DFT results

bare Cu(111) surface relative to amorphous HfO₂ with 6.7 OH nm⁻², initial uptake of HfCl4 after the inhibitor diethyl sulfide (100 Pa; a full layer wherever it stays), precursor pressure of 10 Pa
functional: transition-state theory on r²SCAN+rVV10 (no better than guessing on published processes)
remark: this method missed its lab check on sticking probabilities; first steps on ideal surfaces, not a film's selectivity; one patch of a glass that a learned potential made; the limits are for a further step that takes 1 s or no time; this approach missed its lab check on selectivity; uptake on Cu(111) is rough; uptake on HfO2 may be too high
minimum log10 ratio of the uptake rate on Cu(111) to that on HfO₂ at 150 °C: -3.0
minimum log10 ratio of the uptake rate on Cu(111) to that on HfO₂ at 250 °C: -7.5
minimum log10 ratio of the uptake rate on Cu(111) to that on HfO₂ at 350 °C: -7.2
upper bound on log10 of the uptake-rate ratio, Cu(111) to HfO₂, at 150 °C: 0.0
upper bound on log10 of the uptake-rate ratio, Cu(111) to HfO₂, at 250 °C: 0.0
upper bound on log10 of the uptake-rate ratio, Cu(111) to HfO₂, at 350 °C: 0.0